Computed values

r2SCAN+U and HSE06 gives Mn₂VO₃(PO₄) (space group Cm, #8) (remark: signs depend on the cell's orientation) a piezoelectric modulus e11 of 2.07 C m⁻², a piezoelectric modulus e12 of 0.06 C m⁻², a piezoelectric modulus e13 of 0.11 C m⁻², a piezoelectric modulus e15 of -0.38 C m⁻², a piezoelectric modulus e24 of -0.12 C m⁻² and a piezoelectric modulus e26 of -0.02 C m⁻².